| Crystal | Symmetry | Theory | Remark | AuSeCl–AuSeBr mixing energy (P-1 endmembers as reference) [meV/atom] |
|---|---|---|---|---|
| Au₄Se₄BrCl₃ | P1, no. 1 | LDA | doubtful: it includes the strain energy of another functional's geometry | 0.972 |